C15 Bi$_{2}$K (+3.6% (001) biaxial strain, out-of-plane dimension fixed) was studied in r2SCAN meta-GGA (remark: doubtful: the k-mesh, or the interpolation on it, may be too coarse), where its strain energy per atom equals 16.79 meV atom⁻¹ and its average in-plane normal stress (+ tensile, − compressive) equals 1.965 GPa.
CaF2 in Fm-3m (+3% uniaxial strain along [001]) was studied in PET-OMat-S (machine-learned potential), where its strain energy per atom equals 5.325 meV atom⁻¹ and its σ$_{uniaxial}$ (tensile > 0) equals 4.059 GPa.
ZrTiS4 in P-3m1 (+1% biaxial strain in the (0001) plane) was studied in SevenNet-0+D3(BJ) (machine-learned potential), where its strain energy per atom equals 1.838 meV atom⁻¹ and its average in-plane normal stress (+ tensile, − compressive) equals 1.469 GPa.
Ga$_{2}$InN$_{3}$ in R3 (+2.4% (0001) biaxial strain, out-of-plane dimension fixed) was studied in GFN1-xTB (tight binding), where its strain energy per atom equals 10.21 meV atom⁻¹ and its average in-plane normal stress (+ tensile, − compressive) equals 4.538 GPa.
orthorhombic stannous fluoride (uniaxial strain ∥ [100]: +2%, transverse dimensions constant) was studied in rev-vdW-DF2, where its strain energy per atom equals -0.254 meV atom⁻¹ and its σ$_{uniaxial}$ (tensile > 0) equals 0.362 GPa.
Within r2SCAN meta-GGA, PbCd5S2Se4 in Cm (-1.5% uniaxial strain along [010]) is found to have a strain energy per atom of 0.936 meV atom⁻¹ and a σ$_{uniaxial}$ (tensile > 0) of -0.607 GPa.
rhombohedral graphite (carbon) in R$\bar{3}$m (+0.75% biaxial strain parallel to (0001)) was studied in GFN1-xTB (tight binding), where its strain energy per atom equals 4.411 meV atom⁻¹ and its average in-plane normal stress (+ tensile, − compressive) equals 10.83 GPa.
Within PBE+D3(BJ), Sb$_{2}$S$_{3}$ (antimony trisulfide) in C2/m (uniaxial strain ∥ [100]: -4.5%, transverse dimensions constant) is found to have a strain energy per atom of 7.949 meV atom⁻¹ and a σ$_{uniaxial}$ (tensile > 0) of -2.666 GPa.
Within DFT (PBEsol), GaIn$_{3}$P$_{3}$Sb in Pm (-1% uniaxial strain parallel to [010]) is found to have a strain energy per atom of 0.726 meV atom⁻¹ and a σ$_{uniaxial}$ (tensile > 0) of -0.848 GPa.
Within GFN1-xTB (tight binding), Sn3Ge8Si3 in Cm (+2.25% uniaxial strain along [001], other dimensions held) is found to have a strain energy per atom of 3.995 meV atom⁻¹ and a σ$_{uniaxial}$ (tensile > 0) of 2.143 GPa.
TaSb$_{2}$VO$_{10}$ in Amm2 (+2.25% biaxial strain parallel to (010)) was studied in DFT (PBEsol), where its strain energy per atom equals 10.17 meV atom⁻¹ and its average in-plane normal stress (+ tensile, − compressive) equals 4.707 GPa.
Tl$_{5}$Th$_{3}$ in Cmcm (-0.5% biaxial strain parallel to (001)) was studied in MACE-MPA-0 (machine-learned potential), where its strain energy per atom equals 0.462 meV atom⁻¹ and its average in-plane normal stress (+ tensile, − compressive) equals -0.526 GPa.
Zr$_{2}$LaNaO$_{6}$ in Imm2 (+1% uniaxial strain parallel to [010]) was studied in DFT (PBEsol), where its strain energy per atom equals 0.877 meV atom⁻¹ and its σ$_{uniaxial}$ (tensile > 0) equals 2.317 GPa.
Within PET-OMat-S (machine-learned potential), grattarolaite (Fe$_{3}$PO$_{7}$) in R3m (-1.2% biaxial strain parallel to (0001)) (remark: not the ground state) is found to have a strain energy per atom of 1.829 meV atom⁻¹ and an average in-plane normal stress (+ tensile, − compressive) of -2.026 GPa.
Within MACE-MPA-0+D3(BJ) (machine-learned potential), orthorhombic cesium lead bromide (+1% uniaxial strain parallel to [100]) is found to have a strain energy per atom of 0.136 meV atom⁻¹ and a σ$_{uniaxial}$ (tensile > 0) of 0.113 GPa.
Within DFT-LDA, TiCu$_{4}$S$_{4}$ in I$\bar{4}$2m (-3% biaxial strain parallel to (001)) is found to have a strain energy per atom of 12.66 meV atom⁻¹ and an average in-plane normal stress (+ tensile, − compressive) of -4.245 GPa.
Within PET-MAD-S 1.6 (machine-learned potential), BaSrTi$_{2}$O$_{6}$ (BST50) in Imm2 (uniaxial strain ∥ [100]: +2.4%, transverse dimensions constant) is found to have a strain energy per atom of 5.384 meV atom⁻¹ and a σ$_{uniaxial}$ (tensile > 0) of 5.576 GPa.
Within r2SCAN meta-GGA, TiHfC$_{2}$ in C2/m (+3.6% biaxial strain parallel to (100)) (remark: doubtful) is found to have a strain energy per atom of 46.97 meV atom⁻¹.
Within MACE-MPA-0 (machine-learned potential), SiO$_{2}$ (silica) in Pna2$_{1}$ (uniaxial strain ∥ [001]: +3%, transverse dimensions constant) is found to have a strain energy per atom of 2.946 meV atom⁻¹ and a σ$_{uniaxial}$ (tensile > 0) of 2.001 GPa.
CdCaC$_{2}$O$_{6}$ in R$\bar{3}$ (+0.5% biaxial strain parallel to (10$\bar{1}$0)) was studied in DFT (PBEsol), where its strain energy per atom equals 0.118 meV atom⁻¹ and its average in-plane normal stress (+ tensile, − compressive) equals 0.578 GPa.
Within DFT (PBEsol), Mg2CdZnO4 in C2/m (+1% biaxial strain in the (100) plane) is found to have a strain energy per atom of 1.879 meV atom⁻¹ and an average in-plane normal stress (+ tensile, − compressive) of 2.809 GPa.
TaW2SnSe3S5 in P3m1 (+2.4% biaxial strain in the (0001) plane) was studied in rev-vdW-DF2 (remark: doubtful: it includes the strain energy of another functional's geometry), where its strain energy per atom equals 6.207 meV atom⁻¹.
Within rigid-ion Morse (force field), Sc$_{2}$O$_{3}$ (scandium oxide) in R$\bar{3}$c (-1% uniaxial strain parallel to [0001]) is found to have a strain energy per atom of 0.780 meV atom⁻¹ and a σ$_{uniaxial}$ (tensile > 0) of -2.138 GPa.
Sn$_{3}$C$_{2}$Ge in P3m1 (-1.2% biaxial strain parallel to (0001)) was studied in revPBE+D3(BJ) (remark: doubtful), where its strain energy per atom equals 2.982 meV atom⁻¹.
Within PET-OMat-S (machine-learned potential), Ga$_{6}$NbTa in P4/mmm (+3% biaxial strain parallel to (001)) is found to have a strain energy per atom of 24.52 meV atom⁻¹ and an average in-plane normal stress (+ tensile, − compressive) of 7.561 GPa.
Within DFT (PBEsol), MoW$_{3}$O$_{12}$ in I4mm (-0.5% biaxial strain parallel to (001)) is found to have a strain energy per atom of 1.101 meV atom⁻¹ and an average in-plane normal stress (+ tensile, − compressive) of -2.244 GPa.
SnSi$_{5}$C$_{6}$ in Cm (-2.4% biaxial strain parallel to (001)) was studied in MACE-MPA-0 (machine-learned potential), where its strain energy per atom equals 16.69 meV atom⁻¹ and its average in-plane normal stress (+ tensile, − compressive) equals -10.01 GPa.
Cd$_{2}$TeSe in P$\bar{4}$m2 (-3.6% (110) biaxial strain, out-of-plane dimension fixed) was studied in PET-OMat-S (machine-learned potential), where its strain energy per atom equals 24.45 meV atom⁻¹ and its average in-plane normal stress (+ tensile, − compressive) equals -3.555 GPa.
TiHf$_{2}$SiO$_{8}$ in I$\bar{4}$m2 (+1% biaxial strain parallel to (001)) was studied in PET-OMat-S+D3(BJ) (machine-learned potential), where its strain energy per atom equals 2.669 meV atom⁻¹ and its average in-plane normal stress (+ tensile, − compressive) equals 3.650 GPa.
Within GFN1-xTB (tight binding), Ga5P3As2 in R3m (-4.5% uniaxial strain along [1-100]) is found to have a strain energy per atom of 14.07 meV atom⁻¹ and a σ$_{uniaxial}$ (tensile > 0) of -4.306 GPa.
TaAs (tantalum arsenide) in I4$_{1}$md (-0.8% biaxial strain parallel to (001)) was studied in PET-OMat-S (machine-learned potential), where its strain energy per atom equals 2.142 meV atom⁻¹ and its average in-plane normal stress (+ tensile, − compressive) equals -2.509 GPa.
Within GFN1-xTB (tight binding), V$_{2}$Ti$_{3}$CN$_{4}$ in R3m (sheared by +3.6% between the [0001] and [1$\bar{1}$00] axes) is found to have a strain energy per atom of 3.606 meV atom⁻¹ and a shear stress σ$_{s}$ of 3.759 GPa.